Calculated properties

*BH$_{3}$ → *BH$_{2}$ + *H on (CH$_{3}$)$_{3}$CN*-precovered Mo(110), 1.7 (CH$_{3}$)$_{3}$CN* nm⁻², A = 1.75 nm² | RPBE//rev-vdW-DF2 (remark: any barrier to entering the layer is left out) | transition-state energy referenced to the vapor-phase reactant -2.13 eV
reaction Rh(EtCp)(cod)* → Rh(EtCp)* + cod* on Rh(111), cod: 1,5-cyclooctadiene | RPBE//rev-vdW-DF2 (remark: DFT didn't follow the whole path) | transition-state energy referenced to the vapor-phase reactant 2.23 eV
*MoOBr$_{4}$ → *MoBr$_{4}$ + *O on t-MoSi$_{2}$(112) (tetragonal phase, Si-terminated) | r2SCAN+rVV10//rev-vdW-DF2 (remark: the same calculation in rev-vdW-DF2 missed its lab check; a lower path, on which other bonds change too, may exist; only an estimate, as no saddle converged) | transition-state energy referenced to the vapor-phase reactant -3.68 eV
surface reaction SiH$_{3}$N(CH$_{3}$)$_{2}$* → SiH$_{2}$N(CH$_{3}$)$_{2}$* + H* on the Si-terminated IrSi(011) surface (axes b < a < c) | r2SCAN+rVV10//rev-vdW-DF2 (remark: the same calculation in rev-vdW-DF2 missed its lab check; it probably has a faster way to split; the saddle is mainly another motion than the bond's breaking) | transition-state energy referenced to the vapor-phase reactant -1.68 eV
reaction Ru(EtCp)2* → Ru(EtCp)* + (EtCp)* on Ru(0001) precovered with 7.5 NH per nm², A = 1.59 nm² | RPBE//rev-vdW-DF2 (remark: a lower path, on which other bonds change too, may exist; the path may rise further; only an estimate, as no saddle converged) | transition-state energy referenced to the vapor-phase reactant 3.88 eV
HCOOH* → HCO* + OH* on Ir(111) precovered with 11.6 F atoms/nm², A = 1.03 nm² | rev-vdW-DF2 (remark: this method missed its lab check on clean surfaces' barriers; any barrier to entering the layer is left out) | transition-state energy referenced to the vapor-phase reactant -1.05 eV
the reaction Al(C2H5)3* → Al(C2H5)2* + C2H5* on Al-terminated θ-CuAl2(001) precovered with 2.2 acac per nm², 1.83 nm² cell, acac: acetylacetonate | r2SCAN+rVV10//rev-vdW-DF2 (remark: the same calculation in rev-vdW-DF2 missed its lab check on clean surfaces' barriers; the layer has a lower arrangement that the search missed; the surface itself rearranges; the layer rearranges into a higher form than its reference, and a lower one may exist; only an estimate, as no saddle converged) | transition-state energy referenced to the vapor-phase reactant -0.47 eV
reaction Ni(PF3)4* → Ni(PF3)3* + PF3* on Al/Ni-terminated NiAl(110) precovered with 4.9 Al(CH3) per nm², A = 1.64 nm² | r2SCAN+rVV10//rev-vdW-DF2 (remark: the same calculation in rev-vdW-DF2 missed its lab check on clean surfaces' barriers; any barrier to entering the layer is left out; only an estimate, as no saddle converged) | transition-state energy referenced to the vapor-phase reactant -0.07 eV